Ga<sub>2</sub>Mg<sub>5</sub>Ba(100) (space group Immm, No. 71), film thickness 11.2 Å; DFT (PBEsol); surface energy γ 0.8 J/m^2
MgScZn3 (space group Cmcm), (001) surface, 6.5 Å film; DFT (PBEsol); surface energy γ 1.4 J/m^2
Ge<sub>6</sub>TeSe<sub>5</sub>(010) (space group Cm, No. 8), film thickness 11.9 Å; LAK (remark: doubtful: it includes the strain energy of another functional's geometry); surface energy γ 0.2 J/m^2
AlNiPtMg(110) (space group F-43m, No. 216), film thickness 17.0 Å; DFT-LDA (remark: doubtful: it includes the strain energy of another functional's geometry); surface energy γ 1.5 J/m^2
PtFeTa<sub>4</sub>(101) (space group P4/mcc, No. 124), film thickness 7.9 Å; SCAN+rVV10 (remark: doubtful: it includes the strain energy of another functional's geometry); surface energy γ 3.0 J/m^2
half-Heusler RhHfAs(110), film thickness 6.4 Å; DFT-LDA (remark: doubtful: it includes the strain energy of another functional's geometry); surface energy γ 2.0 J/m^2
Zr<sub>3</sub>N<sub>2</sub>(11-20) (space group R3m, No. 160), film thickness 6.4 Å; DFT-LDA (remark: doubtful: it includes the strain energy of another functional's geometry); surface energy γ 2.5 J/m^2
NbTa<sub>8</sub>(110) (space group I4/mmm, No. 139), film thickness 7.0 Å; MACE-MPA-0 (machine-learned potential); surface energy γ 2.3 J/m^2
Co2PtNi2 (space group R-3m), (10-11) surface, 8.9 Å film; r2SCAN meta-GGA; surface energy γ 2.1 J/m^2
Ni<sub>4</sub>LaSi<sub>2</sub>(101) (space group I4/mcm, No. 140), film thickness 10.3 Å; r²SCAN+rVV10; surface energy γ 1.9 J/m^2
orthorhombic InAgSe<sub>2</sub>(100), film thickness 3.7 Å; DFT (PBEsol); surface energy γ 0.3 J/m^2
ZnAuY<sub>2</sub>(110) (space group Fm-3m, No. 225), film thickness 10.0 Å; OFR2 (remark: doubtful: it includes the strain energy of another functional's geometry); surface energy γ 1.1 J/m^2
RuBaP(100) (space group P4/nmm, No. 129), film thickness 6.0 Å; HSE06 hybrid DFT (remark: doubtful: it includes the strain energy of another functional's geometry); surface energy γ 1.0 J/m^2
LaPdAgSn2 (space group P4/nmm), (100) surface, 6.8 Å film; rMS-RPBEl (remark: doubtful: it includes the strain energy of another functional's geometry); surface energy γ 1.0 J/m^2
NbHf<sub>2</sub>TiC<sub>4</sub>(11-20) (space group R3m, No. 160), film thickness 4.8 Å; PET-OMAD-S (machine-learned potential); surface energy γ 3.8 J/m^2
WK<sub>3</sub>S<sub>4</sub>(001) (space group I-43m, No. 217), film thickness 7.6 Å; HSE06 hybrid DFT (remark: doubtful: it includes the strain energy of another functional's geometry); surface energy γ 0.2 J/m^2
Sc4Ag2CuAl (space group R-3m), (11-20) surface, 7.1 Å film; HISS (remark: doubtful: it includes the strain energy of another functional's geometry); surface energy γ 1.3 J/m^2
CuPd<sub>2</sub>Ca<sub>2</sub>(100) (space group Fdd2, No. 43), film thickness 4.8 Å; vdW-DF-cx (remark: doubtful: it includes the strain energy of another functional's geometry); surface energy γ 1.4 J/m^2
RuRh2Pt (space group P4mm), (110) surface, 5.7 Å film; DFT-LDA (remark: doubtful: it includes the strain energy of another functional's geometry); surface energy γ 3.2 J/m^2
AgZrHfMg(110) (space group P4mm, No. 99), film thickness 11.1 Å; DFT-LDA (remark: doubtful: it includes the strain energy of another functional's geometry); surface energy γ 1.7 J/m^2
MnAgSe<sub>2</sub>(11-20) (space group P-3m1, No. 164), film thickness 3.8 Å; r²SCAN+rVV10; surface energy γ 0.4 J/m^2
CaH2F4 (space group Fddd), (010) surface, 12.6 Å film; DFT (PBEsol); surface energy γ 0.4 J/m^2
HgCd<sub>4</sub>O<sub>5</sub>(001) (space group I4/m, No. 87), film thickness 4.7 Å; r2SCAN meta-GGA; surface energy γ 0.7 J/m^2
Hf2PdCu2 (space group P4/mbm), (100) surface, 10.2 Å film; r²SCAN+D3(BJ)-ATM; surface energy γ 2.2 J/m^2